Calculated properties

double perovskite Cs$_{2}$AgAuCl$_{6}$ (I4/mmm); r2SCAN and r2SCAN+rVV10; frequency of the highest polar LO mode: 328 cm^-1
Sr$_{2}$InF$_{7}$ (P2$_{1}$/c); r2SCAN; frequency of the highest polar LO mode: 481 cm^-1
Eu$_{2}$H$_{3}$Br (P-3m1); r2SCAN and HSE06; frequency of the highest polar LO mode: 1101 cm^-1
YCu$_{2}$InO$_{4}$ (P-3m1); r2SCAN; frequency of the highest polar LO mode: 725 cm^-1
Ca$_{2}$PtO$_{4}$ (Pbam); r2SCAN; frequency of the highest polar LO mode: 630 cm^-1
α-P3N5 (C2/c); r2SCAN; frequency of the highest polar LO mode: 1537 cm^-1
scandium orthovanadate (ScVO$_{4}$) (P2/c); r2SCAN; frequency of the highest polar LO mode: 913 cm^-1
In2Te5 (I4/m); r2SCAN and r2SCAN+rVV10; frequency of the highest polar LO mode: 175 cm^-1
Ba7Bi(BO3)6 (R-3); r2SCAN and HSE06; frequency of the highest polar LO mode: 1329 cm^-1
CaTi$_{2}$O$_{5}$ (Pmmn); r2SCAN; frequency of the highest polar LO mode: 969 cm^-1
BaMo$_{2}$TeO$_{9}$ (P2$_{1}$); r2SCAN; frequency of the highest polar LO mode: 946 cm^-1
FePO4·2H2O (P21/c); r2SCAN+U and HSE06; frequency of the highest polar LO mode: 3547 cm^-1
pyrochlore lutetium stannate; r2SCAN; frequency of the highest polar LO mode: 708 cm^-1
CaMg$_{14}$FeO$_{16}$ (Pmmm); r2SCAN+U and HSE06; frequency of the highest polar LO mode: 724 cm^-1
AuRhS$_{2}$ (R-3m); r2SCAN; frequency of the highest polar LO mode: 412 cm^-1
Fe$_{2}$BP$_{3}$O$_{12}$ (P6$_{3}$/m); r2SCAN+U and HSE06; frequency of the highest polar LO mode: 1464 cm^-1